Simulation summary

GaBN2 in P3m1 was studied in DD-PBE0, where its computed band-gap energy equals 4.92 eV.
Within r2SCAN, Ti2CaBaO6 in No. 25 ((100) biaxial strain, ε = -1.2%) is found to have a computed band-gap energy of 2.49 eV.
Tl2LaNaI6 in No. 146 was studied in PBEsol, where its θ_D from the mean sound velocity equals 77.21 K.
elemental fluorine (F) in No. 69 was studied in HSE06+D3 (remark: doubtful), where its hole conductivity effective mass (directional harmonic mean) equals 4.327 m_e.
Within PBEsol, ZnBa2B2O6 in No. 166 is found to have a hole conductivity effective mass (directional harmonic mean) of 1.253 m_e.
CO2 in Pa-3 was studied in r2SCAN+D4 (remark: doubtful), where its hole conductivity effective mass (directional harmonic mean) equals 4.160 m_e.
Within PBEsol, SnInSb in No. 107 is found to have a volume per atom of 26.2 Å^3/atom.
Within GFN1-xTB (tight binding), Pd8Rh in No. 139 is found to have a C44 of 17.43 GPa, a Voigt-Reuss-Hill Poisson ratio ν_VRH of 0.463, a longitudinal wave velocity of the polycrystalline aggregate of 3.834 km s⁻¹, a speed of sound (shear waves, polycrystal) of 1.012 km s⁻¹ and a θ_D from the mean sound velocity of 137.4 K.